DFT results

crystal; space group; case; theory; result
Li6AsSb; P-6m2; -; DFT (PBEsol); computed smallest direct gap 1.517 eV
TaMo3Se8; Pm, monoclinic; substitutional bismuth on the molybdenum site (site 3 of 3), 1 out of 6; rVV10; substitution energy 3.48 eV